DFT results

r2SCAN on r2SCAN+rVV10 geometries run on unsupported (112) nanosheet comprising 8 cationic layers of t-Hf₀.₅Zr₀.₅O₂ (P42/nmc), indexed on a 3.6 × 3.6 × 5.2 Å cell, Hf and Zr in alternate planes, with 1 × (O replaced by 2 F) on each face per 37 Å² cell (remark: not checked against measurements; the film left that phase as it relaxed, and what it became depends on the search; rough, as the bare film leaves this phase) finished: energy change from the bare film (per O replaced by 2 F, taking up HF and giving off H2O, negative if favorable) = -3.192 eV
one-shot HSE06 on r2SCAN+rVV10 orbitals and geometries run on unsupported (001) nanosheet comprising 6 cationic layers of t-HfO₂ (P42/nmc), indexed on a 3.6 × 3.6 × 5.2 Å cell, with 4 H2O taken up on each face per 25 Å² cell (remark: the same calculation in r2SCAN+rVV10 missed its lab check; the film left that phase as it relaxed, and what it became depends on the search) finished: energy change from the bare film (per H2O taken up, negative if favorable) = -0.929 eV
r2SCAN+rVV10 run on Pca2_1 ZrO₂ (011) slab in vacuum (8 cation layers), polar axis c, 1×2 cell, with 3 × (F⁻ added on the positive face and O replaced by F on the negative face) per 76 Å² cell (remark: not checked against measurements; includes the effect of the field from its faces' net charge; it may have no barrier to the lower form; rough, as the bare film leaves this phase; only metastable) finished: energy change from the bare film (per pair of charges put on the faces, taking up HF and giving off H2O, negative if favorable) = -2.238 eV
r2SCAN on r2SCAN+rVV10 geometries run on free-standing wurtzite (P6_3mc) GaN(0001) slab with 2 cation layers, 2×2 cell, with 1 × (N³⁻ added on the positive face and N³⁻ taken off on the negative face) per 35 Å² cell, faces named by its polarization as cut (remark: not checked against measurements; the film left that phase as it relaxed, and what it became depends on the search; the phase may yet survive in DFT; rough, as the bare film leaves this phase) finished: energy change from the bare film (per pair of charges put on the faces, negative if favorable) = 4.325 eV